Calculated properties

Within PET-MAD-S 1.6 (machine-learned potential), CdHg3SeTe3 (R3m) (remark: without LO-TO splitting) is found to have an ω_max(Γ) of 161 cm⁻¹.
monoclinic V8Ni3Pd (C2/m, no. 12) was studied in r2SCAN, where its average bond length from Pd to its 12 closest atoms equals 2.622 Å and its average bond length from Ni to its 12 closest atoms equals 2.606 Å.
Within r2SCAN, rhombohedral MgSc2Se (R-3m, no. 166) is found to have an average volume per atom of 23 Å^3/atom.
Within SG4, tetragonal ordered CdSn0.5Si0.5Sb2 (I-42m, no. 121) is found to have a density of states within about 0.2 eV of the Fermi energy of 0.144 states/eV per atom.
cubic Zn6SnO8 (Fm-3m, no. 225) was studied in r2SCAN, where its computed electronic band gap equals 1.7 eV.
Within PBEsol, orthorhombic Pb3ZnS4 (Amm2, no. 38) is found to have a frequency of the lowest Γ-point optical mode (negative values denote imaginary frequencies) of -72.53 cm⁻¹.
monoclinic LaCN2Cl (P2_1/m, no. 11) was studied in r2SCAN, where its average bond length from Cl to its 14 closest atoms equals 3.240 Å.
Within r2SCAN, tetragonal CaZrIr2Al (I-4m2, no. 119) is found to have a computed electronic band gap of 0.0 eV.